Calculated properties

GaO3Sc(100) surface in C2/m by the study of adsorption in HSE06 (starting from r2SCAN's structures) → E_ads(F) from HSE06 2.32 eV
Ga2O6Sr3(001) surface in I4/mmm by the study of adsorption in HSE06 (starting from r2SCAN's structures) → E_ads(F) from HSE06 1.32 eV